DFT results

PBEsol predicts that the (100) face of Ni4Pd2Fe (C2/m) (4.2 Å slab) has a net magnetization of 0.96 μB per atom.

PBEsol predicts that a (110) thin film of Co (with a thickness of about 9 Å) has a net magnetization of 1.69 μB per atom.

r2SCAN gives InIrCo3Fe3 (Pmmm) a net magnetization of 1.86 μB per atom.

PBE gives a (110) thin film of NiFeBeSi (around 8 angstroms thick, outermost beryllium swapped out for magnesium) (remark: doubtful) a net magnetization of 0.14 μB per atom.

r2SCAN gives Ti2V2Mn2FeCo (P4mm) a net magnetization of 0.12 μB per atom.

PBEsol predicts that the (11-20) face of FeSe (P6_3/mmc) (7.4 Å slab) (remark: doubtful) has a net magnetization of 0.48 μB per atom.

WC gives Fe2PtNi (Pmmm) a net magnetization of 1.58 μB per atom.

PBEsol predicts that the (100) surface of Fe2SeTe (Pmmn) (3.9 Å film) (remark: doubtful) has a net magnetization of 0.56 μB per atom.

HSEsol gives the (100) face of rutile VO2 (11.3 Å slab) a net magnetization of 0.33 μB per atom.

HSE06 gives Ge2NbTiO8 (C222) a net magnetization of 0.08 μB per atom.

RPBE predicts that MnSe (Fm-3m) (remark: not the ground state) has a net magnetization of 2.22 μB per atom.

PBE predicts that the (111) face of Co3Ag (Pm-3m) (8.5 Å slab) has a net magnetization of 1.34 μB per atom.